Computed values

* tetragonal La2HfN2S2 (space group I4/mmm, No. 139): r2SCAN shifted to the HSE06 gap calculated excess of the optical onset over the energy gap 0.08 eV, energy at which direct absorption first reaches 10 per micrometre 3.23 eV, direct contribution to the absorption coefficient at 589 nm 4.3 per μm, ideal solar cell efficiency for a 0.5 μm thick absorber with direct absorption only 24.2 %